Computed values

According to vdW-DF-cx, Pd4Mo (I4/mmm) has a density of states within about 0.2 eV of the Fermi level of 1.013 states/eV per atom.

At the HSE06 level, NiYO2 (P4/mmm) (cell parameters taken from LaNiO2) (remark: doubtful) shows a net moment of 0.24 μB per atom.